DFT results

[r2SCAN meta-GGA] Pr2CdO2 (I4/mmm): B_0 = 64 GPa
[r2SCAN meta-GGA] CoAsS (P213): ion-clamped dielectric constant (r²SCAN) = 18.81
[r2SCAN meta-GGA] Gd3Ni6Si2 (Im-3m): B_0 = 122 GPa
[HSE06 hybrid DFT] orthorhombic Sc7Ru2Te2 (Imm2): formation enthalpy = -0.78 eV atom⁻¹
[r2SCAN+rVV10] rhombohedral tellurium(VI) oxide(10-10) surface (R-3c): γ_surf = 1.67 J/m²
[BSE on r2SCAN] triclinic Li3Bi5(PO4)6 (P1): X-ray linear dichroism (XLD) at the phosphorus K edge = 0.81 Mb, BSE core-exciton binding energy of the first P K-edge peak = 0.9 eV
[r2SCAN meta-GGA] tetragonal Rh5Pt2(107) surface (I4/mmm): γ_surf = 2.07 J/m²
[r2SCAN+rVV10] CuAu-I ordered InGaAs2 (P-4m2), (001) surface: γ_surf = 0.90 J/m²
[r2SCAN+rVV10] orthorhombic ordered In2Se0.5S2.5(121) surface (Pmmn): γ_surf = 0.47 J/m²
[r2SCAN+rVV10] Co2TeSeBr2 (Pmm2): formation enthalpy = -0.31 eV atom⁻¹
[DFT-LDA] pilsenite (Bi4Te3) (R-3m): density = 8.79 g/cm^3, ΔE vs. competing phases = 0 meV atom⁻¹, total DOS at the Fermi energy = 0.02 per eV per atom; vs lab value: density = 8.45 g/cm³ (pilsenite)
[r2SCAN meta-GGA] cubic ZrNb2W (Fm-3m): total magnetic moment per atom = 0.00 Bohr magnetons per atom
[Boltzmann equation in r2SCAN] orthorhombic Ho5Pt2Te2 (Cmce): fractional contribution of intermode tunnelling to κ_ph at room temperature from the phonon Boltzmann equation in r2SCAN = 18.00 %, r2SCAN average phonon linewidth-to-frequency ratio at room temperature = 2.3 %
[r2SCAN meta-GGA] orthorhombic rubidium difluorophosphate (Pnma): density = 3.09 g/cm^3, ΔE vs. competing phases = -2 meV atom⁻¹, energy of cohesion = 4.62 eV atom⁻¹
[r2SCAN meta-GGA] Fe8Ni (I4/mmm): largest site-resolved magnetic moment = 2.89 μ_B, spontaneous magnetization = 2.48 T, modulus of the electron spin polarization P(E_F) = 38 %, energy of the lowest non-ferromagnetic order relative to the ferromagnetic state = 240 meV per magnetic atom
[r2SCAN+rVV10] monoclinic AcPd2Bi2 (P21/m): formation enthalpy = -0.76 eV atom⁻¹
[r2SCAN meta-GGA] tetragonal LuIn2Sn (P4/mmm): total magnetic moment per atom = 0.00 Bohr magnetons per atom
[r2SCAN+rVV10] sinoite (disilicon dinitride oxide), (100) slab: γ_surf = 2.89 J/m²
[r2SCAN+U] pyrochlore Mn2In2O7: G = 110 GPa, modulus of elasticity = 282 GPa
[r2SCAN meta-GGA] orthorhombic TaAl (Cmmm): density = 10.43 g/cm^3, ΔE vs. competing phases = 51 meV atom⁻¹, energy of cohesion = 6.05 eV atom⁻¹, total DOS at the Fermi energy = 0.33 per eV per atom
[r2SCAN with the coupling to phonons] monoclinic Sc4Pd2In5 (P2/m): Sommerfeld coefficient γ (r2SCAN, SOC-corrected where applicable) = 27.18 mJ/(mol K²)
[r2SCAN meta-GGA] rhombohedral Tm3Rh4Cd(0001) surface (R-3m): workfunction = 4.04 eV
[Meep, on r2SCAN+U with the gap of HSE06] cubic Ba2NiUO6 (Fm-3m): extinction ratio of the wire-grid polarizer at 248 nm = 10.5 dB, wire grid polariser transmission at 248 nm = 68 %
[r2SCAN+DMFT at 600 K] 6H-perovskite LiBa3Os2O9: relative resistivity variation (assumed scattering rate 1/τ → 0.1/τ) = 20 %, electronic contribution to the thermal conductivity of the paramagnetic phase at 600 K (DMFT) = 0.7 W/(m·K)
[r2SCAN+rVV10] monoclinic CuIn5Te8(101) surface (C2): γ_surf = 0.54 J/m²
[r2SCAN+rVV10, from the optical spectrum] tetragonal KBaAg2Te4 (I4mm): free-carrier plasma energy = 4.46 eV
[G0W0 from r2SCAN] orthorhombic Au2SnO3 (P212121): n-type Fermi surface complexity factor N_v*K* from G0W0 = 2, smallest principal electron effective mass (G₀W₀) = 0.49 m_0, G0W0 electron effective mass along the heaviest direction = 1.81 m_0, assured n-type complexity factor calculated with G0W0 = 2, assured electron DOS mass m_de from one-shot GW = 1.13 m_0
[HSE06 hybrid DFT] tetragonal hafnium germanate (I41/a): largest principal value of the lattice thermal conductivity tensor at room temperature (HSE06) = 13.75 W/(m·K)
[HSE06 hybrid DFT] orthorhombic SrPd3O6 (Cmmm): calculated min. direct gap = 1.08 eV
[GW (G0W0 from HSE06)] Ca2In2SeS4 (P-3m1), start: HSE06: calculated band gap = 1.84 eV
[G0W0 from r2SCAN, before the exciton] tetragonal MgIn2GeN4 (I-42m): one-shot GW bandgap before subtracting the exciton binding energy = 2.11 eV
[linear response in r2SCAN] cubic Zr4Rh7Ge6 (Im-3m): electron-phonon coupling strength = 0.34